NbTaSSe$_{3}$ (space group P3m1), neutral vacant Se site (site 1 of 6), 36-atom supercell by PBE (remark: doubtful) => DOS near E$_{F}$ (about ±0.4 eV) 0.606 states/eV per atom
GaInO$_{3}$ (space group Cm) by PBEsol => enthalpy of formation -1.69 eV per atom
marcasite-type FeSe2 (space group Pnnm), (010) surface, 14.5 Å film by r²SCAN+rVV10 (remark: doubtful) => ionization energy 5.08 eV
MoWO$_{2}$S$_{2}$ (space group P$\bar{6}$m2), N incorporated on the S sublattice, sublattice concentration 1/8 by r2SCAN (remark: doubtful: it includes the strain energy of another functional's geometry) => substitution energy 1.19 eV
titanium(II) sulfide(11$\bar{2}$0) slab (space group P$\bar{6}$m2), 9.8 Å thick by r²SCAN+rVV10 (remark: doubtful: it includes the strain energy of another functional's geometry) => specific surface energy 2.01 J m-2
WSeTe, neutral vacant Te site in a sheet, 36-atom supercell by PBE (remark: doubtful) => ionization energy 5.29 eV
PbSr$_{3}$Li$_{4}$N$_{4}$ (space group I$\bar{4}$2m) by vdW-DF-C09 => m$_{e}$* 1.06 m0
Ge2BiSbTe2Se3 (space group Cm) by PBEsol => crystal density 6.457 g/cm3, average nearest-neighbour interatomic distance 2.698 Å, cell length a 13.00 Å, cell parameter along the b axis 5.846 Å, lattice parameter c 9.149 Å, conventional unit cell angle β 134.2 deg
β-gallia by revPBE (remark: doubtful: it includes the strain energy of another functional's geometry) => enthalpy of formation -1.60 eV per atom; vs measured: formation enthalpy -260.3 kcal/mol (β, 298 K)
AlNiCoRu(110) slab (space group F$\bar{4}$3m), 6.1 Å thick by r2SCAN (remark: doubtful) => work function φ 4.79 eV
Mo2Fe, (001) film, about 13 Å thick ({110} on the underlying cubic axes) by PBE => computed electronic band gap 0.00 eV
Al$_{2}$KRbF$_{8}$ (space group Cmmm) by LDA => m$_{e}$* 0.51 m0
ordered Sn$_{0.25}$Si$_{0.75}$(10$\bar{1}$0) slab (space group P$\bar{3}$m1), d$_{slab}$ = 14.0 Å, hydrogen termination by revTPSS => EA 4.04 eV
Zn$_{2}$Ba (space group Imma) by PET-OMat-S (machine-learned potential) => V/N 28.6 Å^3/atom
1T-MnLi$_{2}$O$_{2}$ by PBEsol => maximum local spin moment 4.146 μ_B
α-quartz GeO2 (space group P3221), (0001) surface, 5.6 Å film by LDA => average nearest-neighbour interatomic distance 1.694 Å, vertical distance between the film's topmost and bottommost nuclei 4.500 Å, minimum distance between any two atoms 1.629 Å